PET-MAD (a learned potential) run on oxygen on a monolayer of Al on Os on Ir(111) at +1% strain finished: O adsorption energy at 1/4 ML = -5.40 eV, O adsorption energy from 1/4 to 1/2 ML = -5.48 eV, O adsorption energy from 1/2 to 1 ML = -6.19 eV, upright O vibration at 1/4 ML = 475 cm⁻¹
a tunnelling model on HSE06+SOC run on B_Si defect at film site 11 of Si/a-Ti0.50Si0.50 interface sample 7 (coordination environment: 7 Ti, 2 Si) finished: log10 of the contact resistivity in Ω cm² = -8.51
HSE06 (VASP, on relaxed structures, arrangements: 3, mesh: 4) run on P hopping along Si⁰-Si³⁺-O at a rough Si(001)/SiO2 interface (entry 2: Si-Si 2.27 Å, Si-O-Si 124°) finished: formation energy relative to the atom in crystalline Si = 2.55 eV
r2SCAN (VASP, relaxed, k points: 4, spin orbit: False) run on Sb for Si in plane 5 (site 1, with 4 Si as neighbours) at a contact of amorphous Ti0.50Si0.50 on Si, sample 14 finished: segregation energy from the bulk = -0.19 eV, shift of the electron barrier = -0.468 eV, volume added by the dopant = -3.90 Å³
PET-MAD (a learned potential) run on Cu Σ11(113) GB (2× supercell) with S substituted at its most open site finished: segregation energy per defect = -0.12 eV, boundary energy = 0.26 J/m², excess volume = 0.835 Å
r2SCAN (our DFT code, on a learned potential's structure, cutoff ev: 600, lead ang: 30, mesh ang: 28, transmission mesh ang: 130) run on (10-12) ruthenium grain boundary decorated with an interstitial C atom in void 1 and a substitutional O atom on the dilated lattice site finished: specific resistance = 1.011 fΩ m²
HSE06 (VASP) run on O2 on a monolayer of Pt on Ru(0001), bare finished: O2 dissociation barrier = 1.61 eV, O2 dissociative adsorption energy = -0.09 eV, work function before O2 arrives = 5.48 eV
HSE06 (CP2K, on a learned potential's structure) run on elementary oxygen diffusion step along O–Si(IV)–O around site 1 (117° and 130° Si–O–Si bridges) in amorphous SiO2 sample B finished: energy change in the hop = -0.07 eV
r2SCAN (our DFT code, on a learned potential's structure, mesh ang: 32) run on Cu Σ11(332) grain boundary with O at interstitial site 1 and S substituted at the tight site finished: segregation energy per defect = -0.51 eV
a tunnelling model on HSE06+SOC run on Se_Ge at the a-Ti0.33(Si,Ge)0.67/Si0.5Ge0.5 contact (plane 4, site 3, 1 Ge + 3 Si neighbours, sample 4) finished: log10 of the contact resistivity in Ω cm² = -9.36
kinetic Monte Carlo on the mean of r2SCAN and BEEF-vdW run on O_ads on Ta(110) (O2 dose 3 L, dosing temperature 350 K) (remark: a saddle wasn't confirmed) finished: oxygen coverage = 0.31 ML
r2SCAN (VASP, unrelaxed, k points: 4) run on P for Si in plane 1 (site 3, with 2 Ni and 2 Si as neighbours) at a contact of amorphous Ni0.50Si0.50 on Si, sample 2 finished: segregation energy from the bulk = -0.55 eV, shift of the electron barrier = -0.267 eV
MP2 (Psi4, basis: jun-cc-pV(Q+d)Z) run on insertion of BCl into the H3Si–SiH2Cl bond finished: insertion barrier = 9.73 kJ/mol
ωB97M-V (Psi4) run on insertion of CFCl into the H3Si–SiH3 bond finished: insertion barrier = 26.61 kJ/mol, reaction energy = -257.10 kJ/mol, singlet-triplet gap of the attacker = 159.59 kJ/mol
LDA (VASP, on a learned potential's structure, mesh ang: 32) run on a (21-30) grain boundary in Ru with S in hole 1 finished: segregation energy per defect = -2.82 eV
LDA (CP2K, on a learned potential's structure, transmission mesh ang: 130) run on a Σ5(310) grain boundary in Mo with O in hole 1 finished: specific resistance = 0.977 fΩ m²
CCSD(T) (PySCF, basis: def2-TZVPD) run on insertion of SiHCl into the HOH2Si–NH2 bond finished: insertion barrier = -24.74 kJ/mol
a tunnelling model on HSE06+SOC run on arsenic impurity occupying silicon site 2 in plane 2, surrounded by 4 Si, at an amorphous Mo0.33Si0.67 contact on silicon (sample 1) finished: log10 of the contact resistivity in Ω cm² = -9.11
r2SCAN (VASP, relaxed, k points: 4) run on sulfur impurity occupying silicon site 2 in plane 3, surrounded by 4 Si, at an amorphous Ti0.50Si0.50 contact on silicon (sample 21) finished: segregation energy from the bulk = -1.47 eV, shift of the electron barrier = -0.559 eV, volume added by the dopant = 0.0951 Å³
BEEF-vdW (VASP) run on O/Ru(0001) at +2% strain after exposure to 30 L of O2 at 400 K finished: adsorption energy of the last O atoms = -1.86 eV, mean O adsorption energy = -2.27 eV
r2SCAN (VASP, on a learned potential's structure, cutoff ev: 450, mesh ang: 32, semicore: True) run on a Σ11(113) grain boundary in Rh with H in hole 1 finished: segregation energy per defect = -0.18 eV
BEEF-vdW (VASP) run on O2 on O-covered Co(0001) (θ_O = 1/2 ML) finished: O2 dissociation barrier = 0.44 eV, O2 dissociative adsorption energy = -1.71 eV, work function before O2 arrives = 6.56 eV
RPA (GPAW, free layers: 2, k points: 6, layers: 4) run on oxygen on a +2.5% strained platinum (111) surface with a layer of iridium just beneath the top atomic layer finished: O adsorption energy at 1/4 ML = -1.08 eV, O adsorption energy from 1/4 to 1/2 ML = -0.78 eV
HSE06 (VASP, free layers: 2, layers: 4, spin orbit: False) run on chemisorbed O on 1 ML Al/W(110) strained by -3.2% finished: O adsorption energy from 1/2 to 1 ML = -4.59 eV